Sr$_2$HfPtO$_6$ (C2/m), neutral platinum self-interstitial (Pt$_\text{i}$), periodic cell with 30 atoms | r2SCAN | greatest distance moved by any host atom 0.630 angstrom
AgCo$_2$GaF$_8$ (Cmmm), neutral gallium antisite on the cobalt site (Ga$_\text{Co}$), periodic cell with 24 atoms | r2SCAN (remark: not the ground state) | calculated electronic gap between occupied and empty levels 0.000 eV
Mn2GeS4 (I41/amd), N substituting for S, 1 in 16 | HSE06 | total spin magnetic moment of the cell 29.64 μ_B | maximum atom-resolved spin moment 3.967 μ_B
YSc$_5$S$_6$ (C2/m) | vdW-DF3-opt1 | density of electronic states g(E) within roughly 0.4 eV on either side of the Fermi level 0.548 states/eV per atom